First-principles data

YCu5Al7 in Imm2, (001) surface by the study of adsorption in HSE06+D4 (starting from r2SCAN's structures) => Cl* adsorption energy ΔE_ads (hybrid DFT, HSE06+D4) -1.89 eV
intermetallic MgZrAl₂(111) in P4/mmm by the study of adsorption in HSE06+D4 (starting from r2SCAN's structures) => Cl* adsorption energy ΔE_ads (hybrid DFT, HSE06+D4) -2.05 eV
intermetallic Cu₆ZnAl₃(010) in P2₁/m by the study of adsorption in HSE06+D4 (starting from r2SCAN's structures) => Cl* adsorption energy ΔE_ads (hybrid DFT, HSE06+D4) -1.203 eV
Rh2HfGa in I4/mmm, (112) surface by the study of adsorption in HSE06+D4 (starting from r2SCAN's structures) => Cl* adsorption energy ΔE_ads (hybrid DFT, HSE06+D4) -1.97 eV, HSE06-D4 adsorption energy of CO -1.76 eV, E_ads(Cl) − E_ads(CO) (HSE06+D4) -0.21 eV